r²SCAN run on fluorite-type TmH2 (remark: 4f moments left out) finished: net moment = 0.00 μB/atom
r²SCAN+rVV10 run on Ra2ZrSe4 (Pbam) finished: net moment = 0.00 μB/atom
r²SCAN+rVV10 run on BaPdBi2 (P4/nmm) finished: net moment = 0.00 μB/atom
r²SCAN run on Ca3In2N4 (C2/c) finished: net moment = 0.00 μB/atom
r²SCAN run on Na2PbF6 (P-31m) finished: net moment = 0.00 μB/atom
r²SCAN+rVV10 run on Pa3Co3Sb4 (I-43d) finished: net moment = 0.00 μB/atom
r²SCAN run on Li2SO4·H2O (P21) finished: net moment = 0.00 μB/atom
GGA-PBE run on Ta2Co2Si (Immm) finished: net moment = 0.00 μB/atom
optB86b-vdW run on Ca2YN2 (P-3m1) finished: net moment = 0.00 μB/atom
r²SCAN run on Sr2PtH4 (I4/mmm) finished: net moment = 0.00 μB/atom
r²SCAN run on Ni5SiB2 (I4/mcm) finished: net moment = 0.00 μB/atom
r²SCAN+rVV10 run on NaTi2S4 (P2/m) (remark: the magnetic order is undecided) finished: net moment = 0.01 μB/atom
r²SCAN run on Hf2TiSb (I4/mcm) (remark: the magnetic order is undecided) finished: net moment = 0.07 μB/atom
r²SCAN run on ScAu4 (P21/m) finished: net moment = 0.00 μB/atom
r²SCAN run on RaCu6Sn2 (P4/mmm) finished: net moment = 0.00 μB/atom
r²SCAN+rVV10 run on TaNI (Pmmn) finished: net moment = 0.00 μB/atom
r²SCAN run on LiIr(SO4)2 (C2/m) finished: net moment = 0.00 μB/atom
r²SCAN run on LuNiAl4 (Cmcm) finished: net moment = 0.00 μB/atom
r²SCAN run on LiBiS2 (Fd-3m) finished: net moment = 0.00 μB/atom
r²SCAN run on HfRhSn (P-62m) finished: net moment = 0.00 μB/atom
r²SCAN run on Y2O2S (Immm) finished: net moment = 0.00 μB/atom
HSE06 run on Ruddlesden-Popper Sr2SnO4 (I4/mmm) finished: net moment = 0.00 μB/atom
r²SCAN run on CsBaF3 (R-3) finished: net moment = 0.00 μB/atom
r²SCAN run on Sc2Hf3Ti7N12 (P-3m1) finished: net moment = 0.00 μB/atom
r²SCAN+rVV10 run on NaAs4O6I (P6/mmm) finished: net moment = 0.00 μB/atom
r²SCAN+D4 run on ZnZrN2 (P-3m1) finished: net moment = 0.00 μB/atom
r²SCAN run on RbLiCdO2 (C2/m) finished: net moment = 0.00 μB/atom
HSE06+D3 run on Hg2HfCl6 (P-1) finished: net moment = 0.00 μB/atom
r²SCAN run on RaBaSn2O6 (Fm-3m) finished: net moment = 0.00 μB/atom
r²SCAN run on Zr6CuGa (Pm-3) finished: net moment = 0.00 μB/atom
r²SCAN+rVV10 run on Be(N3)Cl (P21/m) finished: net moment = 0.00 μB/atom
PBE0 run on AgNbO3 (R-3) finished: net moment = 0.00 μB/atom